First-principles data

β-Si3N4(0001) with 6.0 F and 6.0 NH per nm², Br atom (bonded to Hf; one of 4 alike) of intact adsorbed HfBr4, coverage 0.67 per nm²
functional: HSE06 ΔSCF on r2SCAN+rVV10 geometries
remark: not checked against measurements
core-level Br 3d5/2 binding-energy shift (relative to Br bonded to Hf in gaseous HfBr4): -1.32 eV

α-cristobalite SiO2(101) with 4.9 single silanols per nm², Br atom (in a molecule with no bond to the surface; bonded to 3 F) of intact adsorbed BrF3, coverage 0.61 per nm²
functional: HSE06 ΔSCF on r2SCAN+rVV10 geometries
remark: not checked against measurements; less sure, as electrons probably drifted into a level that the hole pulls down
core-level Br 3d5/2 binding-energy shift (relative to Br bonded to 3 F in gaseous BrF3): -1.29 eV

bare TiN(100), Br atom (bonded to Si, and to Ti of the surface; one of 4 alike) of intact adsorbed SiBr4, coverage 0.86 per nm²
functional: r2SCAN ΔSCF on r2SCAN+rVV10 geometries
remark: not checked against measurements; partly dissociated, with a bond stretched by over 18%; at best metastable, as a reacted form is lower
core-level Br 3d5/2 binding-energy shift (relative to Br bonded to Si in gaseous SiBr4, after adding the adsorbate-free surface's work function): -5.16 eV
initial-state part of the Br 3d5/2 shift (relative to Br bonded to Si in gaseous SiBr4, after adding the adsorbate-free surface's work function): -2.60 eV
final-state (screening) part of the Br 3d5/2 shift (relative to Br bonded to Si in gaseous SiBr4, after adding the adsorbate-free surface's work function): -2.56 eV

bare Si(111), with adatoms and rest atoms (2×2), Br atom (bonded to Si of the surface) of reacted HBr (split into Br (on Si) and H (on Si)), coverage 0.65 per nm²
functional: PBEsol ΔSCF on r2SCAN+rVV10 geometries
remark: not checked against measurements; the real surface's full reconstruction is left out; other products may be lower
core-level Br 3d5/2 binding-energy shift (relative to Br bonded to H in gaseous HBr): -3.47 eV

bare cubic TaN(100), distorted, Br atom (bonded to Ta of the surface; one of 2 alike) of reacted Br2 (split into 2 × Br (on Ta)), coverage 0.65 per nm²
functional: r2SCAN ΔSCF on r2SCAN+rVV10 geometries
remark: not checked against measurements; the thin slab distorts; the surface is metastable, as it has a lower form; the slab is probably too thin, so it may be 0.4 eV off; other products may be lower
core-level Br 3d5/2 binding-energy shift (relative to Br bonded to Br in gaseous Br2, after adding the adsorbate-free surface's work function): -5.48 eV
initial-state part of the Br 3d5/2 shift (relative to Br bonded to Br in gaseous Br2, after adding the adsorbate-free surface's work function): -2.87 eV
final-state (screening) part of the Br 3d5/2 shift (relative to Br bonded to Br in gaseous Br2, after adding the adsorbate-free surface's work function): -2.61 eV

clean Co(0001), Br atom (bonded to Hf, and to Co of the surface; one of 2 alike) of intact adsorbed HfBr4, adsorbed at a surface density of 1.19 × 10¹⁴ per cm²
functional: PBEsol ΔSCF on r2SCAN+rVV10 geometries
remark: not checked against measurements
core-level Br 3d5/2 binding-energy shift (relative to Br bonded to Hf in gaseous HfBr4, after adding the adsorbate-free surface's work function): -2.09 eV

clean C54-TiSi$_2$(001) slab, Br atom (bonded to Ti of the surface; one of 2 alike) of reacted SiBr4 (split into Br2Si (on Si and Ti) and 2 × Br (on Ti)), adsorbed at a surface density of 0.64 × 10¹⁴ per cm²
functional: PBEsol ΔSCF on r2SCAN+rVV10 geometries
remark: not checked against measurements; the thin slab distorts; the surface is metastable, as it has a lower form; other products may be lower
core-level Br 3d5/2 binding-energy shift (relative to Br bonded to Si in gaseous SiBr4, after adding the adsorbate-free surface's work function): -4.26 eV